Calculated properties

Q: What does r2SCAN give for a neutral Cu vacancy defect (Vac_{Cu}) in cubic Cu2HfIn in Fm-3m, #225 (Cu-rich)?
A: The defect formation energy is 0.42 eV.